Simulation summary

Crystal	System	Method	Remark	Result
Si(100)-(2×1), with one F on each dimer atom	etch step (*Si)2(*SiF)Si• + CH2F2(g) → (*Si)2(*SiF)SiF + CH2F(g) (the dangling bond taking F from CH2F2), 1.18 nm² cell	transition-state theory on RPBE//r2SCAN+rVV10	r2SCAN+rVV10 missed its lab check on barriers; semilocal DFT tends to lower or remove radicals' barriers	log10(r/s⁻¹) for barrier crossing per vacant site from the gas at 1 Torr and 25 °C -12.7; log10(r/s⁻¹) for barrier crossing per vacant site from the gas at 1 Torr and 250 °C -6.1; log10(r/s⁻¹) for barrier crossing per vacant site from the gas at 1 Torr and 600 °C -2.3
OH-terminated amorphous SiO2 (4.1 OH nm⁻²)	etch step (*O)SiF3 + H2(g) → *OH + SiHF3(g) (H2 breaking the last Si-O back bond; once the site has reacted with 2 HF), surface Si with pre-reaction bonds to F of 1.56, 1.57 and 1.57 Å and to O of 1.60 Å, of which the 1.60 Å one breaks, lateral cell area 1.45 nm²	transition-state theory on HSE06-D3(BJ)//r2SCAN+rVV10 with a ωB97M-V cluster correction	r2SCAN+rVV10 missed its lab check on barriers; one patch of a glass that a learned potential made; one site of one small amorphous model; the surface is metastable, as it has a lower form	log10(r/s⁻¹) for barrier crossing per vacant site from the gas at 1 Torr and 25 °C -38.4; log10(r/s⁻¹) for barrier crossing per vacant site from the gas at 1 Torr and 250 °C -20.3; log10(r/s⁻¹) for barrier crossing per vacant site from the gas at 1 Torr and 600 °C -10.7
H/Si(001)-(2×1), H-covered everywhere but the reaction site	reaction GeCl4(g) → GeCl3* + Cl* (dissociative adsorption) at the two atoms of one dimer (bare Ge and bare Ge), 2.36 nm² supercell	transition-state theory on r2SCAN+rVV10	this method missed its lab check on barriers	log10(rate/s⁻¹) per free site from the gas at 1 Torr, 400 °C 2.8; log10(rate/s⁻¹) per free site from the gas at 1 Torr, 600 °C 2.6; log10(rate/s⁻¹) per free site from the gas at 1 Torr, 800 °C 2.5; log10(rate/s⁻¹) per free site from the gas at 1 Torr, 1000 °C 2.4; log10(k/s⁻¹) from the adsorbed state at 400 °C 10.8; log10(k/s⁻¹) from the adsorbed state at 600 °C 11.2